Crystal, Space group, Case, Method, Remark, Result
monoclinic Pb5Mg2S4Se3, Cm, -, DFT-r2SCAN, -, calculated width of the largest electronic gap close to E_F 0.647 eV; calculated energy of the lowest unoccupied state relative to the highest occupied state 0.647 eV
trigonal Pd3MnMg2, P-3m1, -, SevenNet-l3i5 (machine-learned potential), not the ground state, Hill-averaged shear modulus G_H 14.80 GPa; modulus of elasticity (Hill average) 42.43 GPa; C11 150.4 GPa; C12 90.18 GPa; C13 76.63 GPa; C33 166.6 GPa
rhombohedral Zn3Hg2SeTe4(11-20) surface, R3m, 4.4 Å film, DFT-HSE06, -, surface formation energy 0.1 J/m^2
HgBi2, P-3m1, "(10-10) surface, 15.6 Å film", v2-sregTM, -, "near-Fermi-level density of states (DOS, window half-width ≈ 0.2 eV) 0.474 states/eV per atom"
monoclinic VHf2Te6, C2/m, -, r²SCAN+D3(BJ), -, enthalpy of formation -0.8 eV per atom
rhombohedral AlGaPdLa, R3m, -, DFT-HSE06, doubtful: it includes the strain energy of another functional's geometry, enthalpy of formation -0.8 eV per atom
cubic BiLi3O4, I-43m, -, DFT-PBEsol, doubtful, orientationally averaged effective hole mass (harmonic average) 2.281 m_0
trigonal TlPbRbBr6(11-20) surface, P312, 7.5 Å film, DFT-PBEsol, -, surface formation energy 0.1 J/m^2
CuHgInTe3, Cm, "(010) surface, 6.7 Å film", HISS, -, calculated band gap 1.7 eV
tetragonal Al5RhRu4(101) surface, P4/m, 10.8 Å film, DFT-r2SCAN, -, average nearest-neighbor distance 2.505 Å; height difference between the highest and lowest nuclei in the film 9.974 Å; shortest interatomic distance d_min 2.431 Å
orthorhombic Al3Ga2PAs4, Imm2, "neutral Al-on-As antisite defect (Al_As) (site 2 of 4), 30-atom cell, from the pure elements", DFT-r2SCAN, -, defect formation enthalpy ΔH_f 3.6 eV
trigonal MoTa2Si2C5, P3m1, "Al incorporated on the Si sublattice (Al_Si) (site 1 of 2), 1 in 8", r²SCAN+SOC, doubtful: it includes the strain energy of another functional's geometry, substitution energy -0.6 eV
ZrAu2Ga, Fm-3m, -, TM, -, "near-Fermi-level density of states (DOS, window half-width ≈ 0.4 eV) 0.361 states/eV per atom"
RaCd2P2, I4/mmm, -, DFT-HSE06, -, calculated width of the largest electronic gap close to E_F 0.951 eV; calculated energy of the lowest unoccupied state relative to the highest occupied state 0.951 eV
monoclinic TiHf2Se2Te4, C2/m, "2D form, 2 layers", vdW-DF3-opt2, -, "near-Fermi-level density of states (DOS, window half-width ≈ 0.2 eV) 0.287 states/eV per atom"
orthorhombic NiPt4Fe5(110) surface, Pmmm, 4.3 Å film, DFT-r2SCAN, doubtful: it includes the strain energy of another functional's geometry, surface formation energy 1.8 J/m^2